O dangling bond (backed by one Si) with added H near the interface of SiO2 on Si(110), within non-crystalline SiO2, 5.8 Å from interface no. 1; r2SCAN (remark: one site in one model; a lower structure may be missing; the same calculation in HSE06 missed its lab check); binding energy (positive if bound) relative to interstitial H 5.2 Å into the amorphous SiO2 (Fermi level at the VBM of Si): 3.43 eV; binding energy (positive if bound) relative to interstitial H 5.2 Å into the amorphous SiO2 (Fermi level at mid-gap of Si): 3.43 eV; binding energy (positive if bound) relative to interstitial H 5.2 Å into the amorphous SiO2 (Fermi level at the CBM of Si): 3.43 eV